With BEEF-vdW on rev-vdW-DF2 geometries, we obtain for an ordered monolayer of the amine C6H7N (R-NH2 → RNH2*, R = phenyl) on clean tantalum (110) surface (areal density 4.35 nm⁻², 2-molecule supercell) (remark: not checked against measurements; not every molecule is bonded to the surface; a ring has leant over, and binds through its carbons) a grafting energy per molecule from the vapour onto the ungrafted surface (favourable when negative) of -1.08 eV.
With BEEF-vdW on rev-vdW-DF2 geometries, we obtain for an ordered monolayer of the phosphonic acid C18H39O3P (R-PO(OH)2 → RPO3* + H2, R = octadecyl) on bare Rh(111) (4.02 molecules per nm², 1 per cell) (remark: not checked against measurements) a grafting energy per molecule from the vapour onto the ungrafted surface (favourable when negative) of -1.53 eV and a work function of the bare surface of 5.35 eV.